Simulation summary

Task: estimate the HSE06 result for an isolated sheet of ZrTiSnSe6 (-1.2% biaxial strain in its plane).
Answer: ionization energy 6.07 eV

Task: estimate the HSE06 result for an isolated sheet of Sc2SeTe2.
Answer: ionization energy 5.71 eV

Q: What does PBE give for an isolated sheet of BiSbSe2Te (+2% biaxial strain in its plane)?
A: The ionization energy is 5.77 eV.

Q: What does r2SCAN+rVV10 give for an isolated sheet of WMoTe4?
A: The ionization energy is 4.96 eV.

Q: What does PBE give for a sheet of HfO2?
A: The ionization energy is 7.88 eV.

Q: What does PBEsol give for a sheet of SnSb2S2Te2 (remark: doubtful)?
A: The ionization energy is 4.57 eV.

Q: What does LAK give for an isolated sheet of GeSSe (+4% biaxial strain in its plane) (remark: doubtful)?
A: The ionization energy is 6.89 eV.

Task: estimate the PBE result for a sheet of In6TeSSe4 (+1.6% uniaxial strain in its plane, at right angles to a shortest lattice vector) (remark: doubtful).
Answer: ionization energy 5.80 eV

Task: estimate the PBE result for a sheet of MoSSe (remark: doubtful).
Answer: ionization energy 5.27 eV

Task: estimate the revTPSS result for a sheet of SnGeSe2 (+4% biaxial strain in its plane) (remark: doubtful).
Answer: ionization energy 5.08 eV

Q: What does revTPSS give for a sheet of AuGaBr4?
A: The ionization energy is 5.52 eV.

Task: estimate the MS2 result for an isolated sheet of InGaS2 (on the lattice of InGaSe2) (remark: doubtful).
Answer: ionization energy 6.40 eV

Q: What does LDA give for an isolated sheet of GeO (germanium monoxide)?
A: The ionization energy is 5.67 eV.

Q: What does MS2 give for an isolated sheet of GeSe (germanium selenide)?
A: The ionization energy is 4.49 eV.

Task: estimate the HSE06 result for an isolated sheet of TiSn2S3Se3 (remark: doubtful).
Answer: ionization energy 6.62 eV

Task: estimate the PBE result for an isolated sheet of Bi2InSbTe6 (+0.5% biaxial strain in its plane) (remark: doubtful).
Answer: ionization energy 5.28 eV

Task: estimate the MS2 result for an isolated sheet of WS2 (tungsten disulfide).
Answer: ionization energy 5.84 eV

Q: What does RPBE+D3+SOC give for an isolated sheet of GaSe (gallium selenide) (on the lattice of GaS)?
A: The ionization energy is 5.39 eV.

Q: What does HSE06 give for an isolated sheet of Bi4Sb2Te9?
A: The ionization energy is 5.43 eV.

Task: estimate the HSE03 result for an isolated sheet of MoSe2 (molybdenum diselenide).
Answer: ionization energy 5.60 eV

Q: What does r2SCAN+rVV10 give for an isolated sheet of TlI (thallium iodide) (+3% biaxial strain in its plane)?
A: The ionization energy is 5.65 eV.

Task: estimate the HSEsol result for an isolated sheet of V2S3Se (remark: doubtful: this k-mesh is coarse for a metal).
Answer: ionization energy 6.52 eV

Task: estimate the LDA result for an isolated sheet of Zn3CdBr8.
Answer: ionization energy 7.24 eV

Task: estimate the HSE06 result for an isolated sheet of PbS (lead sulfide) (on the lattice of PbSe).
Answer: ionization energy 5.13 eV